formula; symmetry; theory; calculated band gap with SOC [eV]
Al₂PtSc; Cmcm, #63; r²SCAN; 0.00
TaW3; Cmcm; r²SCAN; 0.00
AuGa₃Mg₄; P4/mmm, #123; r²SCAN; 0.00
As₃SnZn₂; Cc, #9; HSE; 0.00